DFT results

## AlMg (space group Pm-3m)
r2SCAN results
electronic density of states near the Fermi level (within about 0.2 eV): 0.337 states/eV per atom
mean Fermi speed: 13.53 10⁵ m/s